First-principles data

K$_4$Al$_2$Nb$_{11}$O$_{20}$F (I4/mmm, tetragonal) was studied in r2SCAN shifted to the HSE06 gap, where its theoretical offset of the absorption onset above the band gap equals 0.07 eV, its lowest photon energy with direct absorption coefficient α$_{dir}$ ≥ 10 μm⁻¹ equals 1.34 eV, its absorption coefficient at 589 nm from direct transitions equals 16 per μm and its ideal solar cell efficiency η (thickness L = 0.5 μm, direct absorption) equals 30.7 %.

ScPd$_2$AuZn$_2$ (P$\bar{3}$m1, trigonal) was studied in r²SCAN, where its volume-normalised absorption cross-section of a small spherical particle in water over 400–700 nm equals 24 μm²/μm³ and its volume-normalised absorption cross-section of a small spherical particle in water over 700–1350 nm equals 4.5 μm²/μm³.

Cs$_2$InTiCl$_6$ (Immm, orthorhombic) was studied in r2SCAN+U+rVV10, where its electron DOS mass m$_{de}$ equals 7.4 m₀, its effective DOS N$_c$ (T = 300 K) equals 5.1e+20 per cm³, its splitting between the lowest CB and the next like-spin CB equals 0.04 eV, its hole effective mass equals 1.7 m₀, its valence-band density-of-states effective mass equals 2.1 m₀ and its hole effective density of states (Nv) at 300 K equals 7.8e+19 per cm³.

LiCaAs (Pnma, orthorhombic) was studied in r²SCAN, where its EFG V$_{zz}$ (Li) equals 0.031 ×10²¹ V/m², its lithium electric field gradient (EFG) asymmetry parameter equals 1, its size of the Li NMR quadrupolar coupling C$_Q$ equals 0.030 MHz, its highest NQR transition frequency for Li equals 0.017 MHz, its EFG V$_{zz}$ (Ca) equals 1.52 ×10²¹ V/m² and its calcium electric field gradient (EFG) asymmetry parameter equals 0.17.